Calculated properties

| compound | symmetry | case | functional | substitution energy E_sub [eV] |
|---|---|---|---|---|
| Sc4Ru7Ge6 | Im-3m | Ir substituting for Ru (6-fold site), 1 in 14 | SevenNet-l3i5 (machine-learned potential) | -0.55 |